Computed values

compound & symmetry & case & functional & result \\
\hline
Y4Pd6Pt7 & Im-3m & - & DFT-r2SCAN & imaginary part of the interband dielectric function at 3 eV 19; imaginary part of the interband dielectric function at 5 eV 7.3 \\
Pd$_{5}$GaTe & #123 & - & DFT-r2SCAN & ħω_p (intraband, unscreened) 3.46 eV; −Re(ε)/Im(ε) at a wavelength of 633 nm 0.53; solar absorptivity of the opaque material 37 %; luminous transmittance of a 10 nm thick film 23 %; hyperbolic spectral bandwidth Δ(ħω) 0.00 eV; ⟨ε$_{2}$^inter⟩ (800–2500 nm) 44 \\
Sr2Mg3ZnGe4 & P-4m2 & - & DFT-r2SCAN & worst-axis resistivity scaling figure of merit ρ$_{0}$ × λ 505 ×10⁻¹⁶ Ω m² \\
Ni2PtCu2Ga2 & C2/m & - & DFT-r2SCAN & second-order elastic constant C$_{44}$ 87.9 GPa; second-order elastic constant C$_{55}$ 50.8 GPa; second-order elastic constant C$_{66}$ 84.9 GPa; second-order elastic constant C$_{15}$ -26.1 GPa; second-order elastic constant C$_{25}$ 7.3 GPa; second-order elastic constant C$_{35}$ 10.8 GPa \\
IrPt$_{2}$Ag & #166 & 193Ir Mössbauer effect & DFT-r2SCAN & Ir isomer shift relative to Ir metal -0.44 mm/s \\
BaAu$_{2}$In & #62 & - & DFT-r2SCAN & average Bader charge of Ba 1.34 e; average Bader charge of Au -0.88 e; average Bader charge of In 0.43 e \\
Ge5Te6 & R-3m & - & DFT-HSE06 & theoretical band gap 0.00 eV \\
Zn2CoTa2O8 & C2/c & - & r2SCAN+U & electron effective mass for density of states calculations 5.1 mₑ; conduction band effective density of states N$_{c}$ at room temperature 2.9e+20 cm⁻³; energy separation to the next conduction band of the same spin 0.00 eV; separation between the spin-up and spin-down conduction band minima 0.37 eV; effective mass (holes) 6.2 mₑ; density of states effective mass of holes 3.4 mₑ \\